DFT results

Within r2SCAN+D3(BJ)+SOC, Sr5N2S2 in C2/m is found to have a theoretical band gap of 1.13 eV. CsKLiAlH6 in F-43m was studied in r²SCAN, where its hole mass (harmonic mean over directions) equals 0.741 m_e, its shear modulus (Hill average) equals 15.74 GPa, its Young's modulus (Hill average) equals 40.06 GPa, its highest zone-centre vibration of the computed cell equals 1420 cm⁻¹, its Poisson's ratio (Hill average) equals 0.273 and its longitudinal speed of sound in a polycrystal equals 4.401 km/s. The (0001) surface plane of Ir-Co compound IrCo in R-3m (slab thickness = 8.3 Å) was studied in r²SCAN, where its surface energy equals 1.71 J/m². Within vdW-DF, Sr3Ir2Ga4 in C2/m is found to have a theoretical band gap of 0.00 eV. The (11-20) surface of CdHgTe2 in P3m1 (9.2 Å film) was studied in HSE03, where its ionization potential equals 5.58 eV. Within HISS, a (110) slab of Mg-Sc-Rh-Pd compound MgScRhPd (around 11 angstroms thick, outermost magnesium swapped out for cadmium) is found to have a density of states within about 0.2 eV of the Fermi level of 0.267 states/eV per atom. Within LDA, a sheet of Ta5Se2 in I4/mmm (1 layer) is found to have a work function of 4.07 eV. P_As^{0} (next to 4 In) in In7GaP4As4 in Pmm2 (supercell of 32 atoms) was studied in HSE, where its theoretical widest gap near the Fermi level equals 0.930 eV and its theoretical gap between filled and empty levels equals 0.930 eV. Within r²SCAN, K_Cs (next to 1 Cl and 5 I) in Cs4ClI3 in Cmmm (1 out of 16) is found to have a theoretical widest gap near the Fermi level of 4.370 eV and a theoretical gap between filled and empty levels of 4.370 eV. Within SCAN+rVV10, Ir3NiSi2 (iridium nickel silicide) in P-4m2 is found to have a density of states within about 0.4 eV of the Fermi level of 0.591 states/eV per atom. Within r²SCAN, As_S in Hg3SSeTe in Imm2 (1 out of 5) (remark: doubtful) is found to have a net spin moment of the cell of 0.500 μB and a largest spin moment on one atom of 0.099 μB. molybdenum oxytetrachloride in I4 was studied in TASK, where its theoretical widest gap near the Fermi level equals 1.671 eV and its theoretical gap between filled and empty levels equals 1.671 eV. Zn_Ag (next to 6 Ag and 6 Al) in Ni-Ag-Al compound NiAg2Al5 in R3m (1 out of 8) was studied in GGA-PBEsol, where its density of states within about 0.4 eV of the Fermi level equals 0.431 states/eV per atom. In_Sn^{0} in Rh6In3B2Sn2 in P-62m (supercell of 26 atoms) was studied in LDA, where its density of states within about 0.4 eV of the Fermi level equals 0.395 states/eV per atom. P substituting for As in YPdAs in P4/nmm (1 in 8) was studied in SOGGA, where its density of states within about 0.4 eV of the Fermi level equals 0.187 states/eV per atom. Within r²SCAN, a neutral N interstitial in NbRhCo4 in F-43m (24-atom cell, from the pure elements) is found to have a formation energy of 1.12 eV. Zn_Mg^{0} in MgCd2ZnSe4 (magnesium cadmium zinc selenide) in Pm (32-atom supercell, elemental reference states) was studied in r2SCAN+D3(BJ), where its formation energy equals 1.37 eV. Pd_Cu in SrCuTaS4 (strontium copper tantalum sulfide) in P2_1/m (1 out of 4) was studied in optB88-vdW (remark: doubtful: it includes the strain energy of another functional's geometry), where its substitution energy equals 0.82 eV. Within GGA-PBEsol, the Sr-Pt-Zn compound Sr2PtZn in P2_1/m is found to have a lowest optical phonon at the zone centre (negative if imaginary) of 45.56 cm⁻¹. Within GGA-PBEsol, Vac_Bi^{0} in SrBi2O6 (strontium bismuth oxide) in P-31m (supercell of 27 atoms) is found to have a net spin moment of the cell of 3 μB and a largest spin moment on one atom of 0.438 μB. A sheet of GeBi2Se4 in R3m (1 layer) was studied in r2SCAN+rVV10 (remark: doubtful), where its ionization potential equals 4.99 eV. Within r²SCAN, Pd_Pt in Sr-Mg-Hf-Pt compound SrMgHfPt2 in I-4m2 (1 out of 10) is found to have a lattice constant a of 4.374 Å, a lattice constant c of 11.77 Å, a mean distance from the doped site to its 5 nearest neighbours of 2.727 Å and a change in volume per atom of 0.190 %. GaAl2AsSb2 in Cm was studied in WC (remark: doubtful: it includes the strain energy of another functional's geometry), where its formation energy equals -0.21 eV per atom. Within SG4, the (010) surface plane of Rh2B (rhodium boride) in Pnma (slab thickness = 3.8 Å) is found to have a work function of 4.69 eV.